We ran transition-state theory on rev-vdW-DF2//r2SCAN+rVV10 on the reaction O-H* + HfCl4 → O-HfCl3* + HCl at a full inhibitor layer of (dimethylamino)trimethylsilane (bound by SiMe3(NMe2) + H* → SiC3H9* + C2H7N; 3.4 per nm²), less one molecule per cell, on amorphous InGaZnO4 with 6.9 OH per nm² (1.16 nm² cell, gas at 10 Pa) (remark: not checked against measurements; from a constrained structure, not a true saddle; one patch of a glass that a learned potential made; the rate leaves out the wait in a deeper state, so may be far too fast; the slab has a lower form; the top may be a constrained point on the way into the layer; with estimated vibrations) and found that its log k (base 10, k in s⁻¹) for the surface reaction from the adsorbed state at 250 °C is 7.9.
We ran ωB97M-V//ωB97X-D3(BJ) on gaseous ZrClI (name: chloroiodozirconium) (remark: not checked against measurements; probably a little low, as the bonds to iodine come out too short) and found that its electron affinity (vertical) is 1.49 eV.